First-principles data

compound & space group & theory & cell volume per atom [Å³/atom] \\
\hline
tetragonal TaAg & P4/nmm, tetragonal & r²SCAN & 17.7 \\